Calculated properties

Within optB88-vdW//rev-vdW-DF2, the reaction HCOO* → HCO* + O* on Mo(110) (remark: not checked against measurements) is found to have a reaction energy (each species adsorbed separately) of -1.50 eV. Within rev-vdW-DF2, CCHCH<sub>2</sub>CCCHCHC* → CCH<sub>2</sub>CHC* + CCHCHC* on Ru(0001) (remark: not checked against measurements) is found to have a reaction energy (each species adsorbed separately) of -0.50 eV. Within rev-vdW-DF2, the reaction Rh(cyclo[CCHCHCHCH])(cod)* → Rh(cod)* + cyclo[CCHCHCHCH]* on Rh(111) (cod: 1,5-cyclooctadiene) (remark: this method puts whole depositions too far uphill) is found to have a reaction energy (each species adsorbed separately) of 0.57 eV. the reaction Ti(N(CH3)2)3Cp(NH)* + H* → Ti(N(CH3)2)2Cp(NH)* + HN(CH3)2* on N/Ti-terminated TiN(100) was studied in RPBE//rev-vdW-DF2 (remark: this method puts whole depositions too far uphill), where its reaction energy (each species adsorbed separately) equals -1.86 eV. Within rev-vdW-DF2//r2SCAN+rVV10, the reaction Ru(EtCp)2 → C14H17Ru* + H* (dissociative adsorption) on Ir(111) clean surface (periodic surface cell, 1.02 nm²) (remark: not checked against measurements; other bonds change too) is found to have a reaction energy (from the separated reactants to the product) of -0.78 eV. The reaction [CHO2]* + Mo(CO)6 → [CHO2]Mo(CO)5* + CO at a full inhibitor layer of HCOOH (bound by HCOOH + OH* → CHO2* + H2O; 4.1 per nm²) on non-crystalline SiO<sub>2</sub> with 4.1 surface OH groups per square nanometer (simulation cell cross-section 1.45 nm²) was studied in rev-vdW-DF2//r2SCAN+rVV10 (remark: not checked against measurements; one patch of a glass that a learned potential made; the slab has a lower form), where its reaction energy (from the separated reactants to the adsorbed products) equals 0.45 eV and its reaction energy (from the separated reactants to the separated products) equals 0.62 eV. The reaction N-H* + WCl5 → N-WCl4* + HCl at a full inhibitor layer of acetylacetone (enol) (bound by Hacac + NH2* → C5H7O2* + NH3; 3.4 per nm²), less one molecule per cell, on amorphous Si<sub>3</sub>N<sub>4</sub> with 4.3 NH<sub>2</sub> and 4.3 NH per 100 Å² of surface (simulation cell cross-section 1.16 nm²) was studied in r2SCAN+rVV10 (remark: not checked against measurements; its edge-sharing tetrahedra may be unusually reactive; one patch of a glass that a learned potential made; the slab has a lower form), where its reaction energy (from the separated reactants to the separated products) equals -0.44 eV. MoO<sub>2</sub>(ads) → MoO(ads) + O(ads) on tetragonal MoSi<sub>2</sub>(110) (Mo/Si termination) was studied in rev-vdW-DF2 (remark: this method puts whole depositions too far uphill), where its reaction energy (each species adsorbed separately) equals 0.91 eV. The reaction Si-H* + SiHCl3 → Si-SiHCl2* + HCl on Si(100)-(2×1), with one H on each dimer atom (1.18 nm² cell) was studied in ωB97M-V//r2SCAN+rVV10 (remark: not checked against measurements), where its reaction energy (from the separated reactants to the adsorbed products) equals 0.36 eV, its reaction energy (from the separated reactants to the separated products) equals 0.55 eV and its desorption energy of the gaseous product equals 0.19 eV.